Compound; Space group; Functional; Result
orthorhombic B2C6Ca; #42; r²SCAN; "elastic constant (C44) 12.2 GPa; elastic constant (C55) 265 GPa; elastic constant (C66) 17.3 GPa"
tetragonal AgAlCd2Se4; #121; r²SCAN+rVV10 and r²SCAN; "elastic constant (C11) 72.4 GPa; elastic constant (C12) 51.7 GPa; elastic constant (C13) 51.5 GPa; elastic constant (C33) 65.8 GPa; elastic constant (C44) 22.2 GPa; elastic constant (C66) 23.0 GPa"
Na2CdSnS4; I-4; r²SCAN+rVV10 and r²SCAN; elastic constant (C16) -1.1 GPa
enargite-type Cu3PSe4; -; r²SCAN; "elastic constant (C11) 111 GPa; elastic constant (C12) 55.4 GPa; elastic constant (C13) 40.5 GPa; elastic constant (C22) 114 GPa; elastic constant (C23) 43.1 GPa; elastic constant (C33) 146 GPa"
monoclinic AsBe2P3Sn2; #5; r²SCAN; "elastic constant (C11) 144 GPa; elastic constant (C12) 50.4 GPa; elastic constant (C13) 33.4 GPa; elastic constant (C22) 128 GPa; elastic constant (C23) 51.6 GPa; elastic constant (C33) 144 GPa"
sulvanite-type Cu3Se4V; -; r²SCAN; "elastic constant (C11) 79.3 GPa; elastic constant (C12) 19.8 GPa; elastic constant (C44) 20.0 GPa"
monoclinic Al2CaMg2N4; #8; r²SCAN; "elastic constant (C44) 77.2 GPa; elastic constant (C55) 104 GPa; elastic constant (C66) 76.0 GPa; elastic constant (C15) 15.3 GPa; elastic constant (C25) -16.9 GPa; elastic constant (C35) -24.0 GPa"
orthorhombic AgGaLa2S5; #36; r²SCAN; "elastic constant (C11) 145 GPa; elastic constant (C12) 47.5 GPa; elastic constant (C13) 49.7 GPa; elastic constant (C22) 77.7 GPa; elastic constant (C23) 47.9 GPa; elastic constant (C33) 106 GPa"
pharmacolite (CaHAsO4·2H2O); -; r²SCAN+rVV10 and r²SCAN; "elastic constant (C44) 16.6 GPa; elastic constant (C55) 25.8 GPa; elastic constant (C66) 8.8 GPa; elastic constant (C15) -2.3 GPa; elastic constant (C25) -2.7 GPa; elastic constant (C35) -5.9 GPa"
orthorhombic BBa4Mn3O10; #38; r²SCAN+U and HSE06; "elastic constant (C11) 228 GPa; elastic constant (C12) 77.7 GPa; elastic constant (C13) 88.3 GPa; elastic constant (C22) 165 GPa; elastic constant (C23) 74.9 GPa; elastic constant (C33) 200 GPa"
monoclinic S8TlV5; #8; r²SCAN and PBEsol+U; "elastic constant (C44) 44.6 GPa; elastic constant (C55) 35.0 GPa; elastic constant (C66) 43.4 GPa; elastic constant (C15) 1.2 GPa; elastic constant (C25) 7.1 GPa; elastic constant (C35) 13.0 GPa"
orthorhombic GeS4Sr2; #40; r²SCAN+rVV10 and r²SCAN; "elastic constant (C11) 64.0 GPa; elastic constant (C12) 23.2 GPa; elastic constant (C13) 34.8 GPa; elastic constant (C22) 58.0 GPa; elastic constant (C23) 21.2 GPa; elastic constant (C33) 86.3 GPa"